Simulation summary

When ZrRhCu2 [#139] is calculated with r2SCAN+rVV10, the G is 52 GPa and the Young's modulus E is 141 GPa.

When Mo2In [P-3m1] is calculated with DFT (r2SCAN), the calculated Eg is 0.00 eV.